First-principles data

crystal; symmetry; case; method; remark; total spin magnetic moment of the cell [Bohr magnetons]; largest local spin magnetic moment μ_spin [Bohr magnetons]
GeSe; -; Al_Ge in a sheet, doped with 25% aluminum; HSE06; doubtful; 0.111; 0.027
K2Hg2BiSb; P-6m2; In substituting for Hg (next to 3 Sb), 1 in 8; PBEsol; doubtful: the moment doesn't fit the electron count, so bands are partly filled on this k-mesh; 0.531; 0.052
CsO3Cl; #11; Se_Cl, doped with 25% selenium; mBJ; -; 1; 0.243
willemite-II Si3N4; I-43d; neutral N vacancy, 28-atom cell; PBEsol; -; 1; 0.044
ordered Hg0.25Zn0.75S; #115; Bi_S (next to 4 Zn), +1.2% biaxial strain in the (001) plane (indexed on the ordered cell), 1 in 16; PBEsol; doubtful; 0.333; 0.056
alpha-LiBO2; -; V_B⁰, calculated in a cell of 32 atoms; PBE; -; 1; 0.524
HfCs2Cl6; #225; S_Cl, 1 out of 24; vdW-DF-cx; -; 1; 0.823
ordered Sn0.2Si0.8; #8; Al_Sn (site 2 of 2), 1 out of 6; PBE; doubtful; 0.121; 0.009